{"formula": "W(110)-(2×1) with 0.5 ML of O in threefold hollow sites", "case": "surface W atom (bonded to O and 10 W, and to Cl of the adsorbate; 1.2 Å below the adsorbate-free surface's top heavy atom; one of 2 alike) beside reacted SiMe3Cl (split into C3H9Si (on O) and Cl (on W)), θ = 0.88 nm⁻²", "xc": "PBEsol ΔSCF on r²SCAN+rVV10 geometries", "remark": "its lab check passed, but had no case like this; other products may be lower", "W 4f7/2 core-level binding energy (CLBE, Fermi-level reference, aligned to one measured peak) [eV]": 31.54, "binding energy offset of the tungsten 4f7/2 photoemission peak from the substrate's own peak [eV]": 0.15}
{"formula": "amorphous phase of In-Ga-Zn-O with 2:3:1 cation stoichiometry", "case": "O atom (bonded to 1 In, 2 Ga and 1 Zn at 1.91 to 2.42 Å), undefected host, quenched structure no. 4", "xc": "r²SCAN with semicore states", "remark": "such values missed their lab check; a learned potential made the glass", "¹⁷O quadrupole coupling C_Q (eQV_zz/h) [MHz]": 2.80}
{"formula": "(0001) surface of β-Si3N4 covered with NH2 (6.0 nm⁻²) and NH (6.0 nm⁻²)", "case": "reaction N-H* + SnMe(NMe2)3 → N-SnMe(NMe2)2* + HNMe2 (first ligand exchange), slab area 1.50 nm² per cell", "xc": "transition-state theory on r²SCAN+rVV10", "remark": "this method missed its lab check on barriers", "decadic logarithm of the unimolecular rate constant (s⁻¹) for reaction of the adsorbed complex at 100 °C": 2.7, "decadic logarithm of the unimolecular rate constant (s⁻¹) for reaction of the adsorbed complex at 200 °C": 4.6, "decadic logarithm of the unimolecular rate constant (s⁻¹) for reaction of the adsorbed complex at 300 °C": 5.9, "decadic logarithm of the unimolecular rate constant (s⁻¹) for reaction of the adsorbed complex at 400 °C": 6.8}
{"formula": "layered hexagonal (held flat) GaN with Be on 25% of the cation sites and Sn on 25% of the cation sites", "case": "stress-free, one quasi-random Ga24Be12Sn12N48 cell", "xc": "DFT-PBEsol", "remark": "not checked against measurements", "ΔE relative to wurtzite [meV per formula unit]": 342.6}